Calculated properties

At the DFT-HSE06 level, Pd2Si [P-62m] (+0.75% uniaxial strain along [11-20]) shows a calculated band gap of 0.0 eV. Experiment gives unstrained Pd2Si (P-62m) a band gap of 0 eV (a metal, no gap).
According to r2SCAN+rVV10, Sc5Pt4Li [P4/mmm, no. 123] has a calculated band gap of 0.0 eV.
At the HSE12 level, Sn2ZrPbO6 [P4mm, no. 99] (pressure: 7.5 GPa) shows a calculated band gap of 3.0 eV.
According to HSE06+D3(BJ), ordered Hf0.25Ti0.25Zr0.5S2 [C2, no. 5] has a calculated band gap of 1.4 eV.
At the HISS level, cesium tetrachloromanganate(II) (Cs2MnCl4) [I4/mmm, no. 139] (remark: not the ground state) shows a calculated band gap of 5.3 eV.
At the revTPSS level, Al5BNP3As2 [Pm, no. 6] ((100) plane strained biaxially by +2%) shows a calculated band gap of 0.1 eV.
According to PBEsol+U, Li2PbMnCl6 [P-1, no. 2] (up-up-down spin configuration) has a calculated band gap of 3.3 eV.
At the DFT-HSE06 level, FeRuZn6 [Cmcm, no. 63] (applied [010]–[001] shear of +2.25%) shows a calculated band gap of 0.0 eV.
At the PBEsol+D3 level, MgCd2Se3 [P3m1] (on the lattice of MgCd2S3) shows a calculated band gap of 1.6 eV.
At the B3LYP level, Ba2TiSnO6 [Fm-3m, no. 225] (biaxially strained by -2.25% in the (001) plane, cell otherwise fixed) shows a calculated band gap of 5.2 eV.
At the TM level, KCdBiBr6 [P312, no. 149] shows a calculated band gap of 3.6 eV.
At the DFT-HSE06 level, Bi2SbTe4 [Imma, no. 74] shows a calculated band gap of 0.0 eV.